Simulation summary

At the CCSD(T) at the basis limit level, (HO)3Si-OCH3 (g) shows an energy required to break the Si-O bond of 5.488 eV, a reaction energy with an F atom of -1.703 eV and a reaction energy with a CF radical of -3.343 eV.
According to CCSD(T) at the basis limit, H2FSi-OH (g) has an energy required to break the Si-O bond of 5.777 eV and a reaction energy with an F atom of -1.173 eV.